With r2SCAN+U, we obtain for NiFr₃Cl₅ (P2₁/m, #11) a magnetic moment of 0.0 μB per atom.
Calculations on Ti₂CoS₄ (Fd3̄m, #227) with GGA-PBEsol (remark: the magnetic order is undecided) yield a magnetic moment of 0.2 μB per atom.
With r²SCAN, we obtain for Ba₄S₃Cl₂ (R3̄m, #166) a magnetic moment of 0.0 μB per atom.
Calculations on VHf₂NaF₁₁ (C2/m, #12) with r2SCAN+U yield a magnetic moment of 0.0 μB per atom.
With r2SCANh, we obtain for Zn₂CaP₂ (P3̄m1, #164) a magnetic moment of 0.0 μB per atom.
With GGA-PBE, we obtain for K2MnBr6 (Fm-3m) a magnetic moment of 0.0 μB per atom.
With r²SCAN, we obtain for MgCuKSe₂ (I4̄m2, #119) a magnetic moment of 0.0 μB per atom.
With r²SCAN, we obtain for MoLu₆Sb₂ (P6̄2m, #189) a magnetic moment of 0.0 μB per atom.
Calculations on NaAs (P2₁2₁2₁, #19) with r2SCAN+rVV10 yield a magnetic moment of 0.0 μB per atom.
With rev-vdW-DF2, we obtain for Zr₂Tl₃Br₉ (P6₃/m, #176) a magnetic moment of 0.0 μB per atom.
With r2SCAN+U, we obtain for Fe₃NiO₆ (P1, #1) (remark: the magnetic order is undecided) a magnetic moment of 0.4 μB per atom.
With r2SCAN+rVV10, we obtain for CdBiO₂Cl (Amm2, #38) a magnetic moment of 0.0 μB per atom.